Calculated properties

- O vacancy in the interfacial region between an amorphous Al2O3 film and the ZnO(11-20) substrate, 2.1 Å from interface 1 in a-Al2O3, coordinated by 3 Al: HISS (remark: one site in one model; one charge is only metastable; not converged with the cell's size; a lower structure may be missing; the same calculation in HSE06 missed its lab check) (+2/0) charge transition level above the VBM of ZnO 4.51 eV